According to r2SCAN+U, cubic Cu3YO4 (Pm-3n, cubic) has a site-projected magnetic moment of Cu of 0.43 Bohr magnetons and a site-projected magnetic moment of O of 0.20 Bohr magnetons.

At the r2SCAN level, tetragonal Ga2PdRhCa (I-4m2, tetragonal) (remark: metallic, and in good metals electrons carry most of the heat) shows a B/G ratio of 2.34, a vl of 4.63 km s⁻¹, a shear-wave speed cs of 2.42 km s⁻¹, an average speed of sound of 2.70 km s⁻¹, a TD of 305 K and a minimum phonon thermal conductivity of 0.76 W m-1 K-1.

At the r2SCAN level, orthorhombic ZrInMnS3 (Cmcm, orthorhombic) shows an atomic volume of 21.6 A^3/atom.

At the r2SCAN level, orthorhombic PdCo3Hf8 (C222, orthorhombic) shows a Fermi-level density of states g(EF) in the presence of SOC of 0.63 per eV per atom.